First-principles data

compound & symmetry & functional & result \\
\hline
D022 TaPt3 & I4/mmm & r2SCAN+rVV10 & electronic DOS in a window of about ±0.2 eV centered on the Fermi energy 0.354 states/eV per atom; Fermi-surface average of v_F 5.686 10⁵ m/s \\
ordered Ba0.25Ca0.75Se & Pm-3m & PET-OMAD-S (machine-learned potential) & polycrystalline shear wave velocity 2.597 km/s; Debye temperature (elastic) 281.5 K \\